We ran BEEF-vdW on neutral V_{Mg} (5-fold site) in magnesium manganese nitride (Mg3MnN3) (space group Cmcm) (28-atom supercell, referenced to the pure elements) (remark: doubtful: it includes the strain energy of another functional's geometry) and found that its defect formation enthalpy ΔHf is 2.68 eV. When neutral Pt_{Ge} in zirconium platinum germanide (Zr6PtGe2) (space group P31m) (27-atom supercell, referenced to the pure elements) is calculated with PET-OMat-S (machine-learned potential), the defect formation enthalpy ΔHf is 0.43 eV. When a neutral Y vacancy (next to 1 In and 5 Se) in Y5InSe4 (space group I4/m) (30-atom cell, from the pure elements) is calculated with r2SCAN+SOC (remark: doubtful: it includes the strain energy of another functional's geometry), the defect formation enthalpy ΔHf is 1.83 eV. When a neutral Hg-on-Se antisite in Hg4SSe2Te (space group I-42m) (32-atom cell, from the pure elements) is calculated with DFT-r2SCAN, the defect formation enthalpy ΔHf is 1.98 eV.